Computed values

compound; symmetry; method; remark; result
Pb2ZrSnS6; Cm; HSE06@PBE; -; theoretical band gap 1.92 eV
rhombohedral PdCo3Si4; R3; GFN1-xTB (tight binding); -; lowest optical phonon frequency at Γ (imaginary shown as negative) 121.1 cm⁻¹
tetragonal Al2CoCu; P4/mmm; SevenNet-l3i5 (machine-learned potential); doubtful: it relaxed to a cell whose proportions differ from the given one's by over 8%; "elastic stiffness c44 71.61 GPa; isotropic Poisson ratio (VRH) 0.346; polycrystalline longitudinal elastic wave velocity vl 6.235 km s⁻¹; S-wave velocity of the polycrystalline material 3.029 km s⁻¹; elastic Debye temperature θD 433.1 K"
In2PAs; P-4m2; PBE+D3; -; formation energy per atom -0.25 eV per atom